First-principles data

Crystal; Symmetry; Functional; Result
Sc2Cu2S2TeSe; Cm; HSE06; "mean Se–neighbor distance (5 nearest neighbors) 2.652 angstrom; mean Te–neighbor distance (5 nearest neighbors) 2.787 angstrom"
orthorhombic ordered InGaGeTe₁.₅Se₁.₅; Amm2, #38; PBEsol; mean Se–neighbor distance (5 nearest neighbors) 2.844 angstrom
orthorhombic ordered InGaGeTe₀.₅Se₂.₅; Amm2, #38; PBEsol; mean Se–neighbor distance (5 nearest neighbors) 2.798 angstrom